Formula  Space group  Functional  Remark  ΔH_f [eV/atom]
CaCu3Si3GeO12  R-3  DFT-r2SCAN  -  -2.1
Ba1 Mg1  P4/mmm  DFT (LDA)  -  -0.1
Co4 Hf3 Si4 V1  Pm  SevenNet-0 (machine-learned potential)  -  -0.8
Mo6C2AsP  Amm2  DFT-r2SCAN  -  -0.2
Hf2 Mo1 Ru1  P4/mmm  DFT-PBEsol  -  -0.4
N6 Sc5 Zr1  C2/m  MACE-MPA-0 (machine-learned potential)  -  -2.0
C2 Cr1 Sc2  C2/m  DFT-PBEsol  -  -0.4
Cs2 Li2 S1 Se1  P-1  WC  doubtful: it includes the strain energy of another functional's geometry  -1.1
F6 Ge1 Sr1  R-3m  DFT-PBEsol  -  -3.1
Au1 I4 K1  P2_1/c  DFT-PBEsol  -  -0.7
Al1 Ga4 Rh1  I4/mcm  SCAN  doubtful: it includes the strain energy of another functional's geometry  -0.4
Y8Co3CuS4  Cm  DFT-r2SCAN  -  -1.2